Simulation summary

r2SCAN with HSE06's shift gives amorphous Si-B-Al-Li-O (cation ratio Si:B:Al:Li = 56:25:10:9) (remark: a learned potential made the glass) a calculated optical gap E_opt from Tauc extrapolation of 7.65 eV and a refractive index at 633 nm of 1.460.